formula & space group & case & method & remark & highest zone-center phonon frequency [cm⁻¹] \\
\hline
Lu2LaNO2 & P-3m1 & - & MACE-MPA-0 (machine-learned potential) & without LO-TO splitting & 504 \\
GaSc2N3 & Pmmn & - & GGA-PBEsol & without LO-TO splitting & 650 \\
ZnAgLiSiSe3Te & P1 & - & HSE & without LO-TO splitting & 423 \\
Mo2GaC MAX phase & P63/mmc & +1% biaxial strain in the (0001) plane & r²SCAN & without LO-TO splitting & 593 \\
Zn2Cu2Ca3P4 & P-3m1 & -4.5% uniaxial strain along [0001], other dimensions held & r²SCAN & without LO-TO splitting & 340 \\
Mg2PdIn & P4/mmm & - & GGA-PBEsol & without LO-TO splitting & 295 \\
D03 Fe3Ge & - & +2% biaxial strain in the (110) plane & GGA-PBEsol & without LO-TO splitting & 271 \\
ZnNi3 & Pm-3m & - & r²SCAN & without LO-TO splitting & 283 \\
TiPtSTe3 & Pm & - & rVV10 & without LO-TO splitting & 316 \\
Cu2OSe & I-42d & - & GGA-PBEsol & without LO-TO splitting & 472 \\
Cd3Mg2SSe4 & R3m & - & GGA-PBEsol & without LO-TO splitting & 320 \\
Ti2IrAg & P4/mmm & - & HSE & without LO-TO splitting & 302 \\